Calculated properties

Task: estimate the HISS result for MgNb2Sc (P4/mmm).
Answer: lowest ω_opt(Γ) (< 0 if imaginary) 123.9 cm⁻¹

Task: estimate the rev-vdW-DF2 result for hafnium disulfide (R-3m) (external pressure of 1 GPa).
Answer: lowest ω_opt(Γ) (< 0 if imaginary) 144.6 cm⁻¹